With rev-vdW-DF2, we obtain for a 2D sheet of GeSb2Zn in P-4m2 (2-layer stack) a mean distance to the nearest neighbour of 2.780 Å, a height between the outermost atoms of 9.079 Å and a mean spacing of the layers of 5.466 Å.

Calculations on N2NbTa in Imm2 with PET-MAD-S 1.6 (machine-learned potential) yield a formation energy of -1.37 eV/atom.

With revPBE, we obtain for a (001)-oriented Pt2Mo-type Ni2V surface in Immm (film 11.3 angstroms in thickness) (remark: doubtful: it includes the strain energy of another functional's geometry) a surface energy of 2.48 J/m2.

With DFT (r2SCAN), we obtain for a neutral interstitial Li atom (Li_i) in barium calcium tungstate (Ba2CaWO6) in I4/m (relative to the pure elements, supercell of 30 atoms) (remark: doubtful: it includes the strain energy of another functional's geometry) a formation energy of 1.39 eV.

Measurements on BiNaSe2 (NaCl type, disordered cations, Fm-3m) find a density of 6.4 g/cm³ (powder, pycnometer). With DFT (LDA), we obtain for BiNaSe2 in I41/amd a density of 6.458 g/cm³, a mean distance to the nearest neighbour of 2.898 Å, a lattice constant a of 5.807 Å, a lattice constant c of 11.89 Å and a mean distance from Se to its 6 nearest neighbours of 2.927 Å.

Calculations on Ti4Fe8Sn3C in Pm-3m with PET-OMat-S (machine-learned potential) yield a volume of 12.9 Å³/atom.

With DFT-PBEsol, we obtain for KLiTaNbO6 in R3 a lattice constant a of 5.558 Å and a lattice constant c of 13.94 Å.

With DFT-PBE, we obtain for Sn on the Al site (Sn_Al) in AlBaHSi in P3m1 (+0.5% biaxial strain in the (0001) plane (indexed on the ordered cell), 1 in 9) a lattice constant a of 4.350 Å, a lattice constant c of 5.252 Å, a mean distance from the doped site to its nearest neighbour of 1.932 Å and a change in volume per atom of 0.813 %.

With MS2, we obtain for a 2D sheet of antimony telluride (Sb2Te3) in Pnma (2-layer stack) an electron affinity of 4.13 eV.

With DFT-PBEsol, we obtain for the (11-20) surface of scandium phosphide (ScP) in P63/mmc (film 3.7 angstroms in thickness) a surface energy of 1.26 J/m2.

With DFT-PBE, we obtain for the (110) surface of HfGeTe4 in Cmc21 (3.8 Å film) a mean distance to the nearest neighbour of 2.695 Å, a distance between the film's outermost nuclei of 4.435 Å and a shortest distance between two atoms of 2.622 Å.

With PBE+D3(BJ), we obtain for a neutral Li monovacancy (V_Li) (next to 8 Li) in Li3Pb in Fm-3m (32-site supercell, μ_Pb at the Pb-rich limit) (remark: doubtful: it includes the strain energy of another functional's geometry) a formation energy of 0.79 eV.

With PET-MAD-S 1.6 (machine-learned potential), we obtain for a neutral Cu interstitial in Pb6SiO8 in P63mc (30-atom cell, from the pure elements) a formation energy of 1.36 eV.

Calculations on a neutral Se-on-W antisite (Se_W) in MoSe3TeW in P3m1 (relative to the pure elements, supercell of 24 atoms) with rev-vdW-DF2 yield a formation energy of 3.51 eV.

Calculations on Sn substituting for Ga in Th2GaH4 in I4/mcm (1 in 6) with DFT (r2SCAN) yield a lattice constant a of 7.585 Å, a lattice constant c of 6.541 Å, a mean distance from the doped site to its 18 nearest neighbours of 3.211 Å and a change in volume per atom of 1.064 %.

With PBE+D3, we obtain for a neutral S-on-Ga antisite (S_Ga) in a sheet of gallium(II) sulfide (GaS) (36 atoms per supercell) a calculated widest gap near the Fermi level of 1.390 eV and a calculated gap between filled and empty levels of 0.141 eV.